First-principles data

BaPbTi2O6 [Amm2], on the lattice of BaPbZr2O6 by PBE → calculated band gap 2.5 eV